DFT results

We ran r²SCAN+rVV10 on a Si atom (bonded to 3 H and N, and to N of the surface) of intact adsorbed trisilylamine on bare cubic TaN(100), distorted (coverage 0.65 per nm²) (remark: the thin slab distorts; the surface is metastable, as it has a lower form; at best metastable, as a reacted form is lower; a bond of the surface opens) and found that its minimum Si–H bond length is 1.49 Å, its d_max(Si–H) is 1.69 Å, its d(Si–N) is 1.78 Å, its r(Si_ads–N_surf) is 1.76 Å and its vertical position with respect to the top non-H surface atom prior to adsorption is 1.3 Å.

We ran r²SCAN+rVV10 on a Si atom (in a molecule with no bond to the surface; bonded to 2 H and 2 N) of intact adsorbed SiH2(NEt2)2 on β-Si3N4(0001) with 6.0 NH2 and 6.0 NH per nm² (coverage 0.67 per nm²) and found that its minimum Si–H bond length is 1.49 Å, its d_max(Si–H) is 1.50 Å, its minimum Si–N bond length is 1.71 Å, its d_max(Si–N) is 1.72 Å and its vertical position with respect to the top non-H surface atom prior to adsorption is 3.6 Å.

We ran r²SCAN+rVV10 on a Si atom (bonded to 3 H and Cl, and to N of the surface) of intact adsorbed SiH3Cl on clean (100)-oriented TiN surface (coverage 0.86 per nm²) (remark: at best metastable, as a reacted form is lower) and found that its minimum Si–H bond length is 1.49 Å, its d_max(Si–H) is 1.54 Å, its d(Si–Cl) is 2.17 Å, its r(Si_ads–N_surf) is 1.97 Å and its vertical position with respect to the top non-H surface atom prior to adsorption is 2.0 Å.